## largely disordered TlW in contact with a-ZrO2, interfacial oxygen 4.5 nm⁻²
DFT (r2SCAN) results
remark: a learned potential made the glass; this method failed its lab check
effective work function (EWF): 4.349 eV